First-principles data

Task: estimate the SCAN0 result for Ge2NiF6 (P-3, #147).
Answer: net magnetic moment μ 0.22 Bohr magnetons per atom